rock-salt CdO, Cd-site Ga, 1 in 16; DFT (r2SCAN); length of lattice vector a 4.690 Å; mean dopant–neighbour distance over the 6 closest atoms 2.073 Å; volume change per atom -1.014 %
TiAsS4 [P2/m]; PBEsol+DMFT; largest long-lived d-shell local moment in the paramagnetic state 0.081 μ_B; maximum equal-time d-shell moment 1.452 μ_B; quasiparticle mass enhancement 1/Z 1.048
(001)-oriented Li2O surface [P42/mnm], 4.6 Å film; DFT (r2SCAN); conduction band minimum below the vacuum level 1.78 eV
Mg2Pd3Sb [P-3m1]; DFT (PBEsol); lowest zone-centre optic mode frequency (negative when imaginary) 71.66 cm-1
Ru2NiCu [P4/mmm]; DFT (PBEsol); elastic Debye temperature θD 423.3 K
FrAuCl3 [I4/mmm], Cl-site Te (site 1 of 2), 1 in 24; DFT (r2SCAN); length of lattice vector a 7.624 Å; unit-cell parameter c 11.15 Å; mean separation between the doped site and its nearest neighbour (NN) 2.488 Å; volume change per atom 2.204 %
Cd6STe5 [P3m1], neutral Cd vacancy (site 4 of 6), 36-atom cell; HISS (remark: doubtful); total magnetization of the cell 0.065 μ_B
(100)-oriented In2GaAl2As5 surface [C2], 4.6 Å film; optB88-vdW (remark: doubtful: it includes the strain energy of another functional's geometry); surface energy σ 1.00 J/m^2